Calculated properties

r²SCAN gives a (010) slab of monoclinic Hg<sub>2</sub>WO<sub>4</sub> (C2/c, monoclinic) an IP of 7.09 eV.

r²SCAN predicts that orthorhombic HfRhGe (Pnma, orthorhombic) has a cell volume per atom of 16.3 Å^3/atom.

r²SCANh predicts that tetragonal Pb<sub>8</sub>Zr<sub>4</sub>Ti<sub>3</sub>SnO<sub>24</sub> (I4mm, tetragonal) has a formation energy of -2.50 eV atom⁻¹.

r²SCANh predicts that NaY18Cu5Si6S42 (R3) has a calculated band gap in the presence of spin-orbit coupling of 2.77 eV, a ρ of 3.95 g/cm^3 and an E<sub>compound</sub> − E<sub>competing</sub> phases of 19 meV/atom.